a collision-limit estimate on ωB97M-V//PBE0-D3(BJ) gives the gas-phase reaction ZrCl3I → ZrCl2I + Cl (remark: not checked against measurements) a maximum possible log10 k∞ at 200 °C, k∞ in s⁻¹ of -34.7, a maximum possible log10 k∞ at 300 °C, k∞ in s⁻¹ of -25.6 and a maximum possible log10 k∞ at 400 °C, k∞ in s⁻¹ of -19.3. a collision-limit estimate on ωB97M-V//PBE0-D3(BJ) gives the gas-phase reaction WOCl4(PMe3) → WOCl4 + PMe3 (remark: not checked against measurements) a maximum possible log10 k∞ at 200 °C, k∞ in s⁻¹ of 7.3, a maximum possible log10 k∞ at 300 °C, k∞ in s⁻¹ of 9.2 and a maximum possible log10 k∞ at 400 °C, k∞ in s⁻¹ of 10.6. a collision-limit estimate on PBE0-D3(BJ) gives the gas-phase reaction GeCl3(NEt2) → GeCl2(NEt2) + Cl (remark: not checked against measurements) a maximum possible log10 k∞ at 200 °C, k∞ in s⁻¹ of -22.2, a maximum possible log10 k∞ at 300 °C, k∞ in s⁻¹ of -15.3 and a maximum possible log10 k∞ at 400 °C, k∞ in s⁻¹ of -10.5. a collision-limit estimate on r2SCAN-D4//PBE0-D3(BJ) predicts that the gas-phase reaction InH2(iBu) → InH2 + iBu (remark: not checked against measurements) has a maximum possible log10 k∞ at 200 °C, k∞ in s⁻¹ of -6.2, a maximum possible log10 k∞ at 300 °C, k∞ in s⁻¹ of -1.8 and a maximum possible log10 k∞ at 400 °C, k∞ in s⁻¹ of 1.3. a collision-limit estimate on ωB97M-V//PBE0-D3(BJ) predicts that the gas-phase reaction BiH2(NCO) → BiH2 + NCO (remark: not checked against measurements) has a maximum possible log10 k∞ at 200 °C, k∞ in s⁻¹ of -12.9, a maximum possible log10 k∞ at 300 °C, k∞ in s⁻¹ of -7.6 and a maximum possible log10 k∞ at 400 °C, k∞ in s⁻¹ of -3.8. a collision-limit estimate on ωB97M-V//PBE0-D3(BJ) predicts that the gas-phase reaction InH → In + H (remark: not checked against measurements; spin-orbit coupling is treated only roughly) has a maximum possible log10 k∞ at 200 °C, k∞ in s⁻¹ of -11.9, a maximum possible log10 k∞ at 300 °C, k∞ in s⁻¹ of -7.2 and a maximum possible log10 k∞ at 400 °C, k∞ in s⁻¹ of -3.9. a collision-limit estimate on PBE0-D3(BJ) gives the gas-phase reaction Zn(OH)2 → Zn(OH) + OH (remark: not checked against measurements) a maximum possible log10 k∞ at 200 °C, k∞ in s⁻¹ of -26.1, a maximum possible log10 k∞ at 300 °C, k∞ in s⁻¹ of -18.5 and a maximum possible log10 k∞ at 400 °C, k∞ in s⁻¹ of -13.2. a collision-limit estimate on PBE0-D3(BJ) gives the gas-phase reaction GeH(NMe2)3 → GeH(NMe2)2 + NMe2 (remark: not checked against measurements) a maximum possible log10 k∞ at 200 °C, k∞ in s⁻¹ of -11.1, a maximum possible log10 k∞ at 300 °C, k∞ in s⁻¹ of -5.5 and a maximum possible log10 k∞ at 400 °C, k∞ in s⁻¹ of -1.7.